Computed values

Q: What does r2SCAN ΔSCF on r2SCAN+rVV10 geometries give for a C atom (in C7H12NOZr; bonded to H, 2 C and Zr; one of 5 alike) of the adsorbed product of the step O-Zr(C5H5)(NMe2)2* + H2O → O-Zr(C5H5)(NMe2)(OH)* + HNMe2 (earlier: ZrCp(NMe2)3 binds at O-H and loses NMe2 as HNMe2) on amorphous InGaZnO₄ with 6.9 OH groups/nm² (adsorbed at a surface density of 0.86 × 10¹⁴ per cm²) (remark: not checked against measurements; one small patch, and a learned potential made the glass; the surface is metastable, as it has a lower form; the product may have lower forms)?
A: The C 1s binding energy shift with respect to C bonded to H, 2 C and Zr in the free CpZr(NMe2)3 molecule is -0.68 eV, the initial-state part of the C 1s shift (relative to C bonded to H, 2 C and Zr in gaseous ZrCp(NMe2)3) is 0.09 eV and the final-state (screening) part of the C 1s shift (relative to C bonded to H, 2 C and Zr in gaseous ZrCp(NMe2)3) is -0.77 eV.